Computed values

DD-RSH-CAM gives Gd on Ge's site in cristobalite-like GeSe2 (I-42d) (remark: this method missed its lab check; 4f levels left out) a charge-state transition level (-1/+1) referenced to the VBM of 0.88 eV and a charge-state transition level (-1/+1) under the CBM of 1.99 eV. HSE06 hybrid DFT gives the nickel interstitial (Niᵢ) in A-type lanthanum(III) oxide (remark: a lower state may be missing; less sure for a partly filled d or f shell; r2SCAN misplaces the host's 4f levels; the host's gap may be too narrow; this method missed its lab check) a charge-state transition level (-2/0) referenced to the VBM of 4.90 eV and a charge-state transition level (-2/0) under the CBM of 0.38 eV.